DFT results

## CsIrS2 in P63/mmc
DFT (LDA) results
hole effective mass mh* harmonically averaged over directions: 0.759 mₑ
VRH shear modulus G: 46.05 GPa
Hill-averaged Young's modulus: 117.3 GPa
single-crystal elastic constant C11: 171.5 GPa
single-crystal elastic constant C12: 70.53 GPa

## ordered Mg0.75Hg0.25S in P-43m
DFT (r2SCAN) results
hole effective mass mh* harmonically averaged over directions: 0.584 mₑ
VRH shear modulus G: 19.54 GPa
Hill-averaged Young's modulus: 52.88 GPa
single-crystal elastic constant C11: 74.53 GPa
single-crystal elastic constant C12: 52.99 GPa

## BaAt2 in P-3m1
DFT (LDA) results
hole effective mass mh* harmonically averaged over directions: 0.663 mₑ

## Pb3Zn2CdS3Se3 in Cm
DFT (r2SCAN) results
hole effective mass mh* harmonically averaged over directions: 0.759 mₑ

## ordered Si0.3Ge0.7 in I-4m2
DFT-PBEsol results
remark: doubtful: the gap is so narrow that the bands may be inverted
hole effective mass mh* harmonically averaged over directions: 0.110 mₑ

## Li2YScS4 in P2/m
DFT-PBEsol results
hole effective mass mh* harmonically averaged over directions: 0.702 mₑ
VRH shear modulus G: 36.76 GPa
Hill-averaged Young's modulus: 90.69 GPa
Hill-averaged Poisson ratio: 0.234
polycrystalline longitudinal sound velocity: 5.844 km s⁻¹

## PbZn3SSe3 in P3m1
MS0 results
hole effective mass mh* harmonically averaged over directions: 0.509 mₑ

## Mg2SiGeO6 in P1
DFT (r2SCAN) results
remark: doubtful
hole effective mass mh* harmonically averaged over directions: 1.681 mₑ

## BaCaHf2O6 in Fm-3m, on the lattice of BaSrHf2O6
r²SCAN+rVV10 results
remark: doubtful
hole effective mass mh* harmonically averaged over directions: 1.296 mₑ

## orthorhombic AgCNS in Pnnm, +1% uniaxial strain along [001]
DFT (r2SCAN) results
hole effective mass mh* harmonically averaged over directions: 0.967 mₑ
strain energy: 0.057 meV atom⁻¹
axial stress under uniaxial loading (tensile positive): 0.111 GPa

## RbLiH2Br2Cl2 in C2, ε_[010] = +1.2%, uniaxial
DFT (LDA) results
hole effective mass mh* harmonically averaged over directions: 1.617 mₑ

## C11H17NO3 in P1, uniaxial ε_[001] = +1.5%, ε⊥ = 0
r²SCAN+D3(BJ) results
remark: doubtful
hole effective mass mh* harmonically averaged over directions: 4.694 mₑ

## ruthenocene (C10H10Ru)
rVV10 results
hole effective mass mh* harmonically averaged over directions: 4.206 mₑ

## C6H11F6N2P in P21/c, external pressure of 2 GPa
TASK results
remark: doubtful
hole effective mass mh* harmonically averaged over directions: 7.079 mₑ

## Na2NiCrF7 in Imma, (001) in-plane biaxial strain of -1.5%
DFT-PBEsol results
remark: doubtful
hole effective mass mh* harmonically averaged over directions: 6.119 mₑ

## Al6N5As in R3
TASK results
hole effective mass mh* harmonically averaged over directions: 0.815 mₑ